crystal	system	method	remark	excess specific resistance relative to the clean boundary [fΩ m²]	Sharvin-corrected specific resistance [fΩ m²]	average reflection probability R [%]	specific Landauer conductance (per unit area) [×10¹⁵ S/m²]
Σ7 (321) symmetric tilt boundary about [-111] in CsCl-type NiAl with copper in place of aluminum	1.09 solute atoms/nm²	PBEsol + Landauer transport	the same calculation in r2SCAN missed its lab check on pure metals' clean boundaries; may not be converged; the boundary changed form in its last relaxation	0.020	0.730	43.3	0.5940
tantalum at the Σ3 (111) coherent twin boundary with a [1-10] tilt axis in fcc iridium	substitutional at Ir site, 3.12 solute atoms/nm²	r2SCAN + Landauer transport	this method missed its lab check on pure metals' clean boundaries; may not be converged	0.214	0.311	37.0	1.189
nickel at a Σ5 coincidence-site-lattice symmetric tilt boundary in fcc Al, (210) plane and [001] tilt axis	interstitial, 1.12 solute atoms/nm²	PBEsol + Landauer transport	the same calculation in r2SCAN missed its lab check on pure metals' clean boundaries; may not be converged	0.027	0.413	38.1	0.9237
manganese substituted for nickel at the (011) twin boundary in MnP-structured NiSi	3.01 solute atoms/nm²	LDA + Landauer transport	the same calculation in r2SCAN missed its lab check on pure metals' clean boundaries; the functionals differ widely on the added resistance; what a magnetic solute adds depends strongly on the functional; the functionals differ on the solute's moment; may not be converged; its magnetic state is unsure	0.65	2.41	58.0	0.2403
Ni at the Σ7(321)[-111] symmetric tilt GB in fcc Cu	substitutional at Cu site, 1.05 solute atoms/nm²	r2SCAN + Landauer transport	this method missed its lab check on pure metals' clean boundaries; the solute hardly binds there; the solute's site lies off the boundary plane; may not be converged	0.012	0.169	16.2	0.9591
Mn substituting for Co at the Σ5 (310)[001] symmetric tilt grain boundary of fluorite CoSi2	1.12 solute atoms/nm²	LDA + Landauer transport	the same calculation in r2SCAN missed its lab check on pure metals' clean boundaries; a lower structure may exist; what a magnetic solute adds depends strongly on the functional; may not be converged	0.15	2.35	65.6	0.2791
Mg at the Σ9 (114)[1-10] symmetric tilt grain boundary in bcc W	substitutional at W site, 2.35 solute atoms/nm²	r2SCAN + Landauer transport	this method missed its lab check on pure metals' clean boundaries; the functionals differ widely on the added resistance; may not be converged	0.13	1.45	55.8	0.3840
Mo substituting for Sc at the Σ5 (310)[001] symmetric tilt grain boundary in L12 Al3Sc	1.89 solute atoms/nm²	PBEsol + Landauer transport	the same calculation in r2SCAN missed its lab check on pure metals' clean boundaries; may not be converged	0.16	1.92	52.7	0.2748
Mg substituting for Al at the (211) twin boundary in θ-CuAl2	1.36 solute atoms per nm²	r2SCAN + Landauer transport	this method missed its lab check on pure metals' clean boundaries; may include another fault beside the boundary; may not be converged	0.055	0.969	48.0	0.4951
Cu at the Σ3 (112)[1-10] symmetric tilt grain boundary in fcc Rh	substituting for Rh, 1.41 solute atoms per nm²	r2SCAN + Landauer transport	this method missed its lab check on pure metals' clean boundaries; may not be converged	0.031	0.399	48.0	1.203